Calculated properties

Sc3In2N5 [I4/mmm], +2.25% uniaxial strain along [001], other dimensions held by DFT-PBE → reciprocal of the direction-averaged inverse hole effective mass 0.531 m_e, energy difference ΔE with respect to the unstrained lattice 4.813 meV atom⁻¹, uniaxial stress (tension positive) 5.641 GPa
KNaHI [#99] by WC (remark: doubtful) → reciprocal of the direction-averaged inverse hole effective mass 2.027 m_e
Al2CS [R3m], -1.2% biaxial strain in the (0001) plane by r2SCAN+D3(BJ) (remark: doubtful) → reciprocal of the direction-averaged inverse hole effective mass 0.509 m_e
TiSn2S6, sheet, both in-plane lattice constants changed by +1.5% by DFT-PBE → reciprocal of the direction-averaged inverse hole effective mass 0.350 m_e, energy difference ΔE with respect to the unstrained lattice 4.147 meV atom⁻¹, avg. in-plane σ2D (tension > 0) 1.185 N/m
LiCuS [P63/mmc], +2% biaxial strain in the (0001) plane by DFT-PBE → reciprocal of the direction-averaged inverse hole effective mass 0.272 m_e, energy difference ΔE with respect to the unstrained lattice 7.975 meV atom⁻¹, average in-plane stress (tensile positive) 4.042 GPa
ZrHf2S4Se2 [#156], -0.5% biaxial strain parallel to (0001) by r2SCAN+rVV10 → reciprocal of the direction-averaged inverse hole effective mass 0.328 m_e
cubic perovskite calcium stannate [#221] by DFT-PBE (remark: doubtful) → reciprocal of the direction-averaged inverse hole effective mass 1.031 m_e
ordered YSc0.5In0.5N2 [#160], -4.5% biaxial strain parallel to (0001) by vdW-DF-C09 → reciprocal of the direction-averaged inverse hole effective mass 0.417 m_e
InYO3 [#156] by DFT-PBE (remark: doubtful) → reciprocal of the direction-averaged inverse hole effective mass 0.921 m_e
ScGaO3 [C2/m] by DFT-PBE (remark: doubtful) → reciprocal of the direction-averaged inverse hole effective mass 2.093 m_e
Ge2Sc2S2Te3 [#8], under 3 GPa pressure by WC → reciprocal of the direction-averaged inverse hole effective mass 0.368 m_e
SiO2 [P6222], +1.5% biaxial strain in the (10-10) plane by PBE+D3(BJ) (remark: doubtful) → reciprocal of the direction-averaged inverse hole effective mass 2.989 m_e
SiSe2 [I-42d], on the lattice of SiS2 by DFT-PBEsol → reciprocal of the direction-averaged inverse hole effective mass 0.379 m_e
Ga5AlN6 [#8], under uniaxial strain of -3.6% in the [010] direction by DFT (LDA) → reciprocal of the direction-averaged inverse hole effective mass 0.479 m_e
yttrium orthoaluminate [#74], +1% biaxial strain parallel to (001) by DFT-PBE (remark: doubtful) → reciprocal of the direction-averaged inverse hole effective mass 1.054 m_e
Hf2ZrS5Se [#156], +1.5% biaxial strain parallel to (0001) by r2SCAN+D3(BJ) → reciprocal of the direction-averaged inverse hole effective mass 0.350 m_e, energy difference ΔE with respect to the unstrained lattice 5.127 meV atom⁻¹, average in-plane stress (tensile positive) 2.435 GPa
BaAl2HfO6 [#155] by PBE+U → reciprocal of the direction-averaged inverse hole effective mass 1.112 m_e
lanthanum aluminate [#74], under 3 GPa pressure by DFT-PBE (remark: doubtful) → reciprocal of the direction-averaged inverse hole effective mass 1.562 m_e
Sc2Cd3SnO8 [#8], +3% [001] uniaxial strain, lateral dimensions fixed by DFT (r2SCAN) → reciprocal of the direction-averaged inverse hole effective mass 4.089 m_e, uniaxial stress (tension positive) 5.471 GPa
Sc3BN4 [Pm] by optB86b-vdW → reciprocal of the direction-averaged inverse hole effective mass 0.944 m_e
ordered MoS1.25Se0.75 [#156], +1% biaxial strain parallel to (0001) by DFT (LDA) (remark: doubtful: the gap is so narrow that the bands may be inverted) → reciprocal of the direction-averaged inverse hole effective mass 0.863 m_e
SnMgO2 [#11], -0.5% biaxial strain parallel to (001) by DFT-PBEsol → reciprocal of the direction-averaged inverse hole effective mass 1.157 m_e, energy difference ΔE with respect to the unstrained lattice 0.242 meV atom⁻¹, average in-plane stress (tensile positive) -0.283 GPa
ordered MoSe0.5S1.5, sheet, both in-plane lattice constants changed by +1.6% by GFN1-xTB (tight binding) → reciprocal of the direction-averaged inverse hole effective mass 1.199 m_e, energy difference ΔE with respect to the unstrained lattice 5.143 meV atom⁻¹, avg. in-plane σ2D (tension > 0) 1.591 N/m
Ba2ZrGeO6 [#38] by DFT-PBEsol → reciprocal of the direction-averaged inverse hole effective mass 1.451 m_e, Voigt–Reuss–Hill shear modulus 80.00 GPa, Young's modulus (Voigt–Reuss–Hill average) 197.8 GPa, Poisson's ratio from the Hill-averaged bulk and shear moduli 0.236, vL (polycrystal) 5.943 km/s